DFT results

1. IrSnTe4 (P2/m): DFT (LDA) (remark: doubtful: it includes the strain energy of another functional's geometry) heat of formation -0.24 eV atom⁻¹